First-principles data

crystal & space group & method & result \\
\hline
Hf₃Pt₃Si₂ & #63 & DFT (PBE) & atomic volume 17 Å3/atom \\
Na₅Mn₄O₁₀ & #1 & r2SCAN+U & E_form -1.9 eV atom⁻¹ \\
Rb2FeO3 & C2/c & r2SCAN meta-GGA & E_form -1.6 eV atom⁻¹ \\
MnCrTe₂I & #62 & r2SCAN+rVV10 & mass density 5.86 g/cc; E_hull (compound itself excluded from the hull) 35 meV atom⁻¹; atomization energy per atom 3.29 eV atom⁻¹ \\